First-principles data

an O vacancy in a stack of monoclinic ZrO2(010) between TiN(001) electrodes with 5.5 more O per nm², 9.4 Å from the electrode's outer plane at interface 2, in the monoclinic ZrO2, at a site bonded to 3 Zr, 9.2×10¹³ per cm² | LAK (remark: one site in one model; another charge is nearly as low) | defect charge q for the Fermi level at that of the electrode 1 e | number of electrons donated to the metal gate by the defect, Bader partitioning 0.37
N_O in the Mo(110)/a-Al$_{2}$O$_{3}$/Mo(110) stack with 6.2 excess O per nm², 9.0 Å from the electrode's outer plane at interface 1, in the amorphous Al2O3, at a site bonded to 3 Al, 8.9×10¹³ per cm² | r2SCAN (remark: one site in one model) | defect charge q for the Fermi level at that of the electrode -1 e | number of electrons donated to the metal gate by the defect, Bader partitioning -0.45 | QTAIM atomic charge of N -2.41 e | shortest bond length of the N atom, to Al 1.74 Å
La_Hf in an amorphous-HfO$_{2}$ stack between TiN(001) electrodes carrying 5.2×10¹⁴ additional O per cm², 9.5 Å from the electrode's outer plane at interface 2, in the amorphous HfO2, at a site bonded to 7 O, 8.6×10¹³ per cm² | LAK (remark: one site in one model) | defect charge q for the Fermi level at that of the electrode -1 e | number of electrons donated to the metal gate by the defect, Bader partitioning -0.33 | QTAIM atomic charge of La 2.19 e
Al-for-Hf substitution in a monoclinic HfO$_{2}$(010) stack with W(110) electrodes on both sides, 10.5 Å from the electrode's outer plane at interface 1, in the monoclinic HfO2, at a site bonded to 7 O, 9.4×10¹³ per cm² | HSE06 (remark: one site in one model) | defect charge q for the Fermi level at that of the electrode -1 e | number of electrons donated to the metal gate by the defect, Bader partitioning -0.26 | shortest bond length of the Al atom, to O 1.85 Å | QTAIM atomic charge of Al 2.59 e
oxygen vacancy in Pt(111)/a-SiO$_{2}$/Pt(111) stack, 10.5 Å from the electrode's outer plane at interface 2, in the amorphous SiO2, at a site bonded to 2 Si, 9.9×10¹³ per cm² | HSE06 (remark: one site in one model; run without spin) | defect charge q for the Fermi level at that of the electrode 0.00 e | number of electrons donated to the metal gate by the defect, Bader partitioning -0.01 | closest Si-Si approach across the vacancy 2.43 Å
substitutional N at the O site in orthorhombic Hf$_{0.5}$Zr$_{0.5}$O$_{2}$ between TiN(111) electrodes with an excess of 5.6 O per nm², 6.3 Å from the electrode's outer plane at interface 1, in the orthorhombic Hf0.5Zr0.5O2, at a site bonded to 2 Hf + 1 Zr, 6.3×10¹³ per cm² | HSE06 (remark: one site in one model; the defect moves or rebonds away from this site; run without spin) | defect charge q for the Fermi level at that of the electrode -1 e | number of electrons donated to the metal gate by the defect, Bader partitioning -0.44 | shortest bond length of the N atom, to Zr 2.08 Å | QTAIM atomic charge of N -1.74 e
O vacancy in a stack of orthorhombic Hf0.5Zr0.5O2 between W(001) electrodes, 9.0 Å from the electrode's outer plane at interface 2, in the orthorhombic Hf0.5Zr0.5O2, at a site bonded to 1 Hf + 2 Zr, 7.5×10¹³ per cm² | LAK (remark: one site in one model; another charge is nearly as low) | defect charge q for the Fermi level at that of the electrode 2 e | number of electrons donated to the metal gate by the defect, Bader partitioning 0.44
interstitial O in a stack of monoclinic HfO2(010) between Mo(110) electrodes, 9.8 Å from the electrode's outer plane at interface 1, in the monoclinic HfO2, 9.4×10¹³ per cm² | HSE06 (remark: one site in one model; the defect moves or rebonds away from this site) | defect charge q for the Fermi level at that of the electrode -2 e | number of electrons donated to the metal gate by the defect, Bader partitioning -0.55 | shortest bond length of the O atom, to Hf 2.03 Å | QTAIM atomic charge of O -1.34 e
V_O in TaN(001)/a-HfO$_{2}$/TaN(001) with 4.8 additional O/nm², 8.1 Å from the electrode's outer plane at interface 2, in the amorphous HfO2, at a site bonded to 3 Hf, 8.0×10¹³ per cm² | HSE06 (remark: one site in one model; only metastable here; another charge is nearly as low) | defect charge q for the Fermi level at that of the electrode 0.00 e | number of electrons donated to the metal gate by the defect, Bader partitioning -0.03 | closest Hf-Hf approach across the vacancy 3.33 Å
interstitial H in a stack of amorphous Al$_{2}$O$_{3}$ sandwiched between TiN(001) electrodes, 7.4 Å from the electrode's outer plane at interface 1, in the amorphous Al2O3, 8.6×10¹³ per cm² | r2SCAN (remark: one site in one model) | defect charge q for the Fermi level at that of the electrode -1 e | number of electrons donated to the metal gate by the defect, Bader partitioning -0.67 | QTAIM atomic charge of H -0.78 e | shortest bond length of the H atom, to Al 1.62 Å
V_O in TaN(001)/a-Al$_{2}$O$_{3}$/TaN(001) with 4.8 additional O/nm², 5.9 Å from the electrode's outer plane at interface 1, in the amorphous Al2O3, at a site bonded to 3 Al, 8.0×10¹³ per cm² | HSE06 (remark: one site in one model) | defect charge q for the Fermi level at that of the electrode 0.00 e | number of electrons donated to the metal gate by the defect, Bader partitioning 0.00 | closest Al-Al approach across the vacancy 2.85 Å
H_O in the Mo(110)/a-SiO$_{2}$/Mo(110) stack with 1.8 excess O per nm², 9.2 Å from the electrode's outer plane at interface 1, in the amorphous SiO2, at a site bonded to 2 Si, 8.9×10¹³ per cm² | r2SCAN (remark: one site in one model) | defect charge q for the Fermi level at that of the electrode 0.00 e | number of electrons donated to the metal gate by the defect, Bader partitioning -0.03 | QTAIM atomic charge of H -0.70 e | shortest bond length of the H atom, to Si 1.45 Å